1. O/Ru(0001) after exposure to 1.5 L of O2 at 200 K: kinetic Monte Carlo on PET-MAD (a learned potential) coverage of adsorbed oxygen 0.46 ML
2. O adsorbed on monolayer Pt on Ir(111) after exposure to 100 L of O2 at 300 K: kinetic Monte Carlo on BEEF-vdW (VASP) coverage of adsorbed oxygen 0.00 ML
3. O/Rh(111) after exposure to 6 L of O2 at 450 K: kinetic Monte Carlo on BEEF-vdW (Quantum ESPRESSO) coverage of adsorbed oxygen 0.36 ML
4. oxygen on Zr(0001), after 3 L of O2 at 600 K: kinetic Monte Carlo on BEEF-vdW (Quantum ESPRESSO) coverage of adsorbed oxygen 0.36 ML
5. O adsorbed on monolayer Ru on Pt(111) after exposure to 10 L of O2 at 450 K: kinetic Monte Carlo on PET-MAD (a learned potential) coverage of adsorbed oxygen 0.73 ML
6. O/V(110) after exposure to 300 L of O2 at 250 K: kinetic Monte Carlo on r2SCAN (VASP) coverage of adsorbed oxygen 0.99 ML
7. O/Al(111) after exposure to 10 L of O2 at 450 K: kinetic Monte Carlo on the mean of r2SCAN and BEEF-vdW (remark: a bulk oxide is more stable) coverage of adsorbed oxygen 0.61 ML
8. O/Nb(110) after exposure to 3 L of O2 at 350 K: kinetic Monte Carlo on the mean of r2SCAN and BEEF-vdW coverage of adsorbed oxygen 0.31 ML
9. O adsorbed on monolayer Rh on Pt(111) after exposure to 3 L of O2 at 350 K: kinetic Monte Carlo on the mean of r2SCAN and BEEF-vdW coverage of adsorbed oxygen 0.29 ML
10. O/W(110) after exposure to 1000 L of O2 at 350 K: kinetic Monte Carlo on r2SCAN (VASP) coverage of adsorbed oxygen 1 ML
11. O/Pt(111) after exposure to 100 L of O2 at 300 K: kinetic Monte Carlo on BEEF-vdW (VASP) coverage of adsorbed oxygen 0.02 ML
12. oxygen on Re(0001), after 30 L of O2 at 400 K: kinetic Monte Carlo on PET-MAD (a learned potential) coverage of adsorbed oxygen 0.87 ML
13. O adsorbed on monolayer Pd on Au(111) after exposure to 1 L of O2 at 600 K: kinetic Monte Carlo on PET-MAD (a learned potential) coverage of adsorbed oxygen 0.26 ML
14. O/Ir(111) after exposure to 10 L of O2 at 700 K: kinetic Monte Carlo on r2SCAN (VASP) coverage of adsorbed oxygen 0.28 ML
15. O/Pd(111) after exposure to 30 L of O2 at 200 K: kinetic Monte Carlo on r2SCAN (our DFT code) coverage of adsorbed oxygen 0.20 ML
16. O/Os(0001) after exposure to 1000 L of O2 at 250 K: kinetic Monte Carlo on the mean of r2SCAN and BEEF-vdW coverage of adsorbed oxygen 0.69 ML
17. O adsorbed on monolayer Pd on Pt(111) after exposure to 300 L of O2 at 600 K: kinetic Monte Carlo on PET-MAD (a learned potential) coverage of adsorbed oxygen 0.56 ML
18. O/Mo(110) after exposure to 300 L of O2 at 600 K: kinetic Monte Carlo on the mean of r2SCAN and BEEF-vdW coverage of adsorbed oxygen 1 ML